Task: estimate the r2SCAN result for the (023) surface of Hf4AlC2 [Cmcm].
Answer: surface energy 2.12 J/m²

Task: estimate the r²SCAN+U result for monoclinic Mg5ZnO6(131) surface [C2/m, monoclinic].
Answer: surface energy 1.05 J/m²